[LAK on r2SCAN geometries] non-crystalline In-Zn oxide of metal composition In:Zn = 1:2, Zn atom (bonded to 5 O; to 6 O without the defect; 2.30 Å from the defect) at an O vacancy holding one H (charge -1; as H on metal; the missing O was bonded to 4 Zn; nearest metals Zn at 1.7 Å, Zn at 1.8 Å, Zn at 2.3 Å, Zn at 3.2 Å and Zn at 3.4 Å) (remark: such values missed their lab check; a learned potential made the glass; it may ionize in a larger cell; metals trap two of the electrons, and in HSE06 such forms are almost never as stable as charge +1; includes a lasting rearrangement of the glass): ⁶⁷Zn quadrupole coupling C_Q (eQV_zz/h) = -22.0 MHz